* NaAgAl2Se4 [I-4]: B1WC (remark: doubtful: the cell and its end members may not have kept one structure) enthalpy of mixing ΔH_mix from the I-42d end members AgAlSe2 and NaAlSe2 17.01 meV/atom